Li5RuO6 [C2/m] / r2SCAN / states at the Fermi level 0.31 per eV per atom
TiMo₃ [Immm] / r2SCAN / states at the Fermi level 0.63 per eV per atom
Sc5Zn [C2/m] / r2SCAN / states at the Fermi level 0.98 per eV per atom
Ru₂ZrSn [P4/mmm] / r2SCAN / states at the Fermi level 0.095 per eV per atom
KV₂Br₈ [C2/m] / r2SCAN+U+rVV10 / states at the Fermi level 0.50 per eV per atom
LiPt₂Al [I4/mmm] / r2SCAN / states at the Fermi level 0.17 per eV per atom
BaRh2Ga2 [I4/mmm] / r2SCAN / states at the Fermi level 0.29 per eV per atom
La2RhSe [R-3m] / r2SCAN+rVV10 / states at the Fermi level 0.61 per eV per atom